Calculated properties

When a 2D form of ordered Ge₀.₅Sn₀.₅O is calculated with DFT-PBE, the nearest-neighbor distance averaged over all atoms is 2.043 angstrom, the vertical distance between the top and bottom atoms is 2.408 angstrom, the length of lattice vector a is 4.177 angstrom, the b is 6.610 angstrom and the avg. NN distance at the Ge site (4 neighbors) is 2.105 angstrom.
When Hf₂ZrTi₂N₅ [No. 44] (biaxially strained by +1.6% in the (100) plane, cell otherwise fixed) is calculated with DFT (r2SCAN), the nearest-neighbor distance averaged over all atoms is 2.217 angstrom, the shortest Ti–neighbor distance in the first coordination shell is 2.202 angstrom and the maximum first-shell Ti–neighbour separation r_max is 2.256 angstrom.
When zinc telluride (ZnTe) [No. 63] (with the lattice vectors of FeTe) is calculated with DFT-PBEsol, the nearest-neighbor distance averaged over all atoms is 2.573 angstrom and the avg. NN distance at the Zn site (8 neighbors) is 2.587 angstrom.
We ran DFT-PBE on a 2D form of GeBi₂Se₂Te₂ (+2% in-plane uniaxial strain perpendicular to the shortest lattice vector, other dimensions fixed) and found that its nearest-neighbor distance averaged over all atoms is 2.955 angstrom, its vertical distance between the top and bottom atoms is 10.73 angstrom, its shortest Se–neighbor distance in the first coordination shell is 2.904 angstrom and its maximum first-shell Se–neighbour separation r_max is 3.301 angstrom.
When ScCu₂GaO₄ [No. 10] (with the lattice vectors of ScCu₂InO₄) is calculated with DFT-PBE, the nearest-neighbor distance averaged over all atoms is 1.954 angstrom and the avg. NN distance at the Ga site (6 neighbors) is 2.124 angstrom.
We ran rev-vdW-DF2 on Sn₂PI [No. 26] (biaxially strained by -2.25% in the (100) plane, cell otherwise fixed) and found that its nearest-neighbor distance averaged over all atoms is 2.725 angstrom, its shortest Sn–neighbor distance in the first coordination shell is 2.536 angstrom and its maximum first-shell Sn–neighbour separation r_max is 2.675 angstrom.
We ran DFT-PBEsol on In₂NP [No. 156] (with the lattice vectors of In₂NAs) and found that its nearest-neighbor distance averaged over all atoms is 2.300 angstrom and its avg. NN distance at the P site (4 neighbors) is 2.529 angstrom.
When GaSe [P63/mmc] (on the lattice of GaS) is calculated with PBE+D3(BJ), the nearest-neighbor distance averaged over all atoms is 2.419 angstrom and the avg. NN distance at the Se site (3 neighbors) is 2.428 angstrom.
We ran DFT (r2SCAN) on Mo8N5 [P-4m2] (on the lattice of Ti8N5) and found that its nearest-neighbor distance averaged over all atoms is 2.108 angstrom and its d_avg (Mo site to first-shell neighbours) is 2.136 angstrom.
We ran DFT-PBE on AuGaSe2 [C2/m] (on the lattice of AuGaS2) and found that its nearest-neighbor distance averaged over all atoms is 2.553 angstrom and its avg. NN distance at the Se site (5 neighbors) is 2.567 angstrom.
When SiO2 [P6222] (+2% biaxial strain in the (11-20) plane, other dimensions held) is calculated with DFT (r2SCAN), the nearest-neighbor distance averaged over all atoms is 1.624 angstrom, the shortest Si–neighbor distance in the first coordination shell is 1.621 angstrom and the maximum first-shell Si–neighbour separation r_max is 1.626 angstrom.
When Ag₅CuSn₂ [No. 25] (+2.4% strain along the [100] axis, no transverse cell relaxation) is calculated with DFT-PBE, the nearest-neighbor distance averaged over all atoms is 2.929 angstrom, the shortest Sn–neighbor distance in the first coordination shell is 2.947 angstrom and the maximum first-shell Sn–neighbour separation r_max is 3.073 angstrom.